DFT results

- CH3 adsorbed on Si-terminated PtSi(011) (axes b < a < c) precovered with 5.1 F per nm², 1.58 nm² cell: RPBE//rev-vdW-DF2 (remark: the same calculation in rev-vdW-DF2 missed its lab check on clean surfaces; the surface itself rearranges; the layer rearranges into a higher form than its reference, and a lower one may exist) adsorption energy (negative if bound) -1.65 eV, change in adsorption energy from the clean surface (positive if weaker) 1.01 eV
- Rh (Fm3̄m), (111) cleavage with Se replacing Rh atoms at the fracture plane, Se coverage 4.0 atoms nm⁻² or 1 per 4 primitive 1×1 cells, no net cell charge, cleavage through a 2.19 Å interlayer gap: r²SCAN+rVV10 on r²SCAN geometries (remark: not checked against measurements; r2SCAN probably overstates the clean faces' magnetism) change in the rigid work of separation per Se atom (from the pure crystal's) -1.78 eV, peak traction (in rigid separation, estimated at r2SCAN's peak opening) 28.1 GPa, relative change in the peak traction (from the pure crystal's, estimated at r2SCAN's peak opening) -24.1 %
- interstitial C near the interface of Al2O3 on 4H-SiC(0001), 4.0 Å into the amorphous Al2O3 from interface 2, the C face, (000-1), of 4H-SiC against Al2O3, bonded to 1 Al + 2 O at charge +2, bonded to 5 Al at charge -4: DFT-HSE06 (remark: one site in one model) net spin moment (charge state +1) 1 μB, length of the C atom's shortest bond, to O (charge state +1) 1.349 Å, intrinsic atomic orbital (IAO) charge of the C atom (charge state +1) -0.03 e, largest Hirshfeld spin of one atom, on C (charge state +1) 0.43 μB
- Y-doped antipolar orthorhombic Pbca HfO₂ with 12.5% Y on the cation sites and 3.12% charge-compensating O vacancies on the O sites, epitaxial constraint: polar phase (001), biaxial strain 0%, orientation of lowest energy for this phase, 1 SQS, Hf₂₈Y₄O₆₂: r²SCAN+rVV10 mean Bader charge of Y 2.25 e, mean Bader charge of Hf 2.72 e, mean Bader charge of O -1.37 e
- HfZrO4 (Pc), Al on Zr's site next to F on O's site, polar orthorhombic phase, Hf and Zr in alternate (001) planes, charge -1, spin 1/2, on the O site with 1 Hf and 2 Zr at a mean 2.11 Å, about C1 symmetry, nucleus: Zr with 7 O at 2.06 to 2.29 Å, 3.49 Å from the atom with the most spin: PBEsol on HSE06 geometries (remark: not checked against measurements) quadrupole coupling eQVzz/h of ⁹¹Zr -19.2 MHz
- H2 adsorbed on Al/Co-terminated CoAl(110) precovered with 3.3 N(CH3)2 per nm², 0.91 nm² cell: RPBE//rev-vdW-DF2 (remark: the same calculation in rev-vdW-DF2 missed its lab check on clean surfaces) adsorption energy (negative if bound) 0.01 eV
- amorphous indium-gallium oxide (3:1 In:Ga), In atom (bonded to 5 O; to 6 O without the defect; 3.77 Å from the defect) at an O vacancy (charge +2; the missing O was bonded to 4 In; nearest metals In at 2.2 Å, In at 2.4 Å, In at 2.7 Å, In at 2.7 Å and In at 3.3 Å): HSE06 on r²SCAN geometries (remark: such values missed their lab check, which had only other elements; a learned potential made the glass; includes a lasting rearrangement of the glass) quadrupole coupling C_Q of ¹¹⁵In -183 MHz
- amorphous indium-gallium oxide (2:1 In:Ga), O atom (bonded to 2 In and 2 Ga; 2.54 Å from the defect) at interstitial H (charge +1; as a hydroxyl; nearest metals In at 2.5 Å, In at 2.7 Å, Ga at 2.7 Å, In at 2.7 Å and In at 2.9 Å): DFT-r2SCAN (remark: such values missed their lab check; a learned potential made the glass) quadrupole coupling C_Q of ¹⁷O -2.36 MHz, field-gradient asymmetry η 0.47
- elementary step cyclo[C(CH₃)(SiI₃)CHCHCHCH]* → cyclo[C(CH₃)(SiI₂)CHCHCHCH]* + I* on ZrSi₂(021) with Si termination (lattice setting c < a < b): optB88-vdW//rev-vdW-DF2 (remark: the same calculation in rev-vdW-DF2 missed its lab check) activation barrier from the adsorbed reactant 0.24 eV, energy of the transition state relative to the gas-phase reactant -1.07 eV
- 180° domain wall on the (100) plane of Pca2_1 ZrO₂, tetragonal motif preserved, 0.5 u.c. polar-layer shift, strains εaa = +1.5% and εbb = 0% transverse to the polarization: HSE06 on r²SCAN+rVV10 geometries (remark: not checked against measurements) wall energy 236.6 mJ/m²
- w-AlN, boron dopant on an aluminum site adjacent to an oxygen dopant on a nitrogen site, charge 0, spin 1/2, about Cs symmetry, nucleus: Al with 4 N at 1.88 to 1.94 Å, 3.25 Å from the atom with the most spin: r²SCAN on HSE06 geometries (remark: the isotropic part lacks core polarization) isotropic ²⁷Al hyperfine coupling a 78.7 MHz, axial ²⁷Al hyperfine coupling b (A∥ = a + 2b) 3.31 MHz
- bare Ta(110), ordered monolayer of the thiol C11H24OS (R-SH → RS* + ½ H2, R = 11-hydroxyundecyl), 4.35 molecules per nm², 1 per cell: rev-vdW-DF2 (remark: this kind of calculation missed its lab check) monolayer thickness (from the uncoated surface's top atom to the molecules', not counting H) 14.0 Å
- α-GaN, beryllium dopant on a gallium site adjacent to a gallium-site vacancy, total magnetic moment 2 μB for q = 0 and 3 μB for q = -1: DFT-r2SCAN (remark: the same atoms are lower as another defect; may be a broken-symmetry spin state; the spin is unsure) mass-weighted displacement ΔQ between the charge states (0/-1) 1.33 amu^½ Å, largest displacement of an atom between the charge states (0/-1) 0.11 Å
- solid Fe(C9H10BN6)2 (C9H10BN6 has SMILES c1cnn([BH-](n2cccn2)n2cccn2)c1), molecular solid, P42/ncm, 4 f.u. per primitive cell: rev-vdW-DF2 (remark: this method missed its lab check on differences between like compounds; probably too high, as the crystal has no thermal expansion or disorder) sublimation entropy at 298 K and 1 bar 219 J/(mol K)
- a-In–Ga–Zn–O with cation ratio In:Ga:Zn = 5:1:3, O atom (bonded to 4 In; 3.23 Å from the defect) at interstitial H (charge +1; as a hydroxyl; nearest metals In at 2.5 Å, Ga at 2.5 Å, Zn at 2.9 Å, In at 2.9 Å and In at 3.1 Å): HSE06 on r²SCAN geometries (remark: such values missed their lab check; a learned potential made the glass; includes a lasting rearrangement of the glass) quadrupole coupling C_Q of ¹⁷O 3.12 MHz
- gaseous Zr(C16H25NSi)(NMe2)2 (C16H25NSi has SMILES CC(C)(C)[N-][Si](C)(C)[c-]1cc2c(c1)C1CCC2C1), from the crystal with space group Pbca, 8 formula units per primitive cell, an ordered model of a disordered crystal: rev-vdW-DF2 dipole moment 1.43 D, mean Zr-N bond length 2.089 Å, mean Zr-C bond length 2.547 Å